{"formula": "Y4MnFe2GaO12", "sg": "P21/c", "xc": "r2SCAN meta-GGA", "mean atomic volume [Å³/atom]": 11.2}
{"formula": "Al3CoV4Ti2", "sg": "R-3m", "xc": "GGA-PBEsol", "theoretical density [g/cc]": 5.34, "ΔE vs. competing phases [meV/atom]": 120, "DOS at EF [per eV per atom]": 1.29}
{"formula": "Ga4Ir3Fe6Mn3", "sg": "Cm", "xc": "r2SCAN meta-GGA", "ΔEf [eV per atom]": -0.19}
{"formula": "D03 GaFe3", "case": "(311) slab", "xc": "r2SCAN meta-GGA", "surface energy σ [J m-2]": 1.92}